Simulation summary

formula; symmetry; case; method; volume [Å3/atom]
In2GaAlO6; R3; +3% biaxial strain in the (0001) plane; DFT-PBEsol; 11